First-principles data

[WC] NaCO2 (P21/c, monoclinic), +1% uniaxial strain along [010], other dimensions held: electron band mass = 2.90 m0
[SevenNet-0 (machine-learned potential)] Ga2CO (P3m1, trigonal): volume = 12.7 Å^3/atom
[DFT-LDA] ScPbPI2 (P-6m2, hexagonal): hole effective mass (harmonic mean over directions) = 0.902 m0
[DFT-LDA] ZrSiO4 (Pnc2), on the lattice of ZrTiO4: electron band mass = 1.14 m0
[CHGNet 0.3.0 (machine-learned potential)] WCo3PtNi3 (P-4m2), -2% uniaxial strain along [110]: total energy per atom referenced to zero strain = 2.598 meV per atom, uniaxial stress (tension positive) = -3.604 GPa
[WC] TiNbO4 (P21/c, monoclinic): largest atomic spin magnetic moment = 0.216 Bohr magnetons
[DFT (PBEsol)] YInN2 (C2/m, monoclinic), -2% uniaxial strain along [100]: volume = 13.4 Å^3/atom
[DFT (PBE)] TiSn2S5Se (P3m1, trigonal), on the lattice of HfSn2S5Se: hole effective mass (harmonic mean over directions) = 0.724 m0